1. h-BN [P63/mmc], Be on B's site next to Be on B's site, at the measured lattice, charge 0, spin 1, about C1 symmetry, nucleus: B with 3 N at 1.42 to 1.44 Å, 1.42 Å from the atom with the most spin: r2SCAN on HSE06 geometries ¹¹B nuclear quadrupole coupling eQV_zz/h 3.91 MHz, Voronoi spin population of the atom 0.003 electrons